At the optB88-vdW//rev-vdW-DF2 level, the reaction MoCl₅* + SiI₃* → MoCl₄* + SiClI₃* on the Si-terminated tetragonal MoSi₂(112) surface (remark: this method puts whole depositions too far uphill; an adsorbate has partly split) shows a reaction energy with each species adsorbed separately of -0.20 eV. According to r²SCAN+rVV10 on rev-vdW-DF2 geometries, an ordered monolayer of the thiol C12H26S (R-SH → RS* + H*, R = dodecyl, H* on a surface anion) on bare rutile TiO2(110) (molecules packed at 2.61 per nm², 1 to a cell) (remark: not checked against measurements; sensitive to the slab's thickness) has a reaction energy per molecule relative to the uncoated surface and gas-phase molecules (negative = favorable) of -1.92 eV. At the r²SCAN+rVV10 level, the reaction HfCp2Cl2 → C10H9Cl2Hf* + H* (by C-H scission; HfCp2Cl2 = dichlorobis(cyclopentadienyl)hafnium) at a full inhibitor layer of butanethiol (bound by BuSH → C4H9S* + ½ H2; 5.7 per nm²), less one molecule per cell, on Ru(0001) (clean surface) (supercell area of 1.57 nm²) (remark: not checked against measurements; an unconfirmed saddle) shows an ETS − E(separated reactants) of 0.86 eV, an energy barrier with respect to the adsorbed state of 1.47 eV and a ΔETS, inhibited minus uninhibited surface, each at its best site of 2.96 eV. According to HSE06 on r²SCAN+rVV10 geometries, two-layer ZrSe₂ in parallel orientation (bottom layer AbC, top layer BcA) (stacking written from the bottom layer up, anion sites capitalized) (remark: not checked against measurements) has an Ev(Γ) vs. top-surface vacuum level of -6.155 eV, a layer-projected weight of the valence band maximum (VBM) on layer 1 from the bottom of 50 %, a layer-projected weight of the valence band maximum (VBM) on layer 2 from the bottom of 50 %, a conduction band minimum at M relative to the top vacuum level of -5.103 eV, a contribution of layer 1 from the bottom to the conduction band minimum of 50 % and a contribution of layer 2 from the bottom to the conduction band minimum of 50 %. At the r²SCAN level, an O atom (bonded to 1 Ga and 3 Zn; 2.88 Å from the defect) at an O vacancy holding one H (charge +1; as H on metal; the missing O was bonded to 2 Ga and 1 Zn; nearest metals Ga at 1.8 Å, Zn at 1.9 Å, Zn at 2.5 Å, Ga at 3.2 Å and Zn at 3.6 Å) in amorphous Ga-Zn oxide (Ga:Zn = 1:2) (remark: such values missed their lab check; a learned potential made the glass; includes a lasting rearrangement of the glass) shows a ¹⁷O quadrupolar coupling constant C_Q of 3.56 MHz and an EFG tensor asymmetry of 0.14. At the r²SCAN+rVV10 level, one Ne atom in Nb₂O₅ glass (energetically preferred site in one glass model, centered 2.77 Å from the nearest atom of the unperturbed network, closest approach Ne–O at 2.82 Å) (remark: not checked against measurements; a learned potential made the glass) shows a binding energy of the dissolved species in the host (free gas as zero, negative if bound) of -0.17 eV and a ZPE term in the dissolution energy of 0.02 eV. At the r²SCAN level, interstitial F in hexagonal La2O3 in P-3m1 shows a shortest F–O separation, defect charge -1 of 2.57 angstrom. According to r²SCAN+rVV10, a bilayer of WSSe (S-W-Se from the bottom) on MoSSe (Se-Mo-S from the bottom) in AbA CbC stacking (registry given bottom first, anions in caps, strained to a shared lattice constant a) (remark: not checked against measurements) has an E − E(AbA BaB) of 11.01 meV per unit cell, an interlayer gap Δz between the interfacial atomic planes of 3.126 angstrom, an electrostatic potential difference (vacuum above minus vacuum below) of 11.6 mV, an in-plane rigid-layer mode frequency of 14.7 cm-1, a wavenumber of the rigid-layer breathing mode of 27.6 cm-1 and a Δne transferred from the lower to the upper layer of -1.07 ×10¹² cm⁻².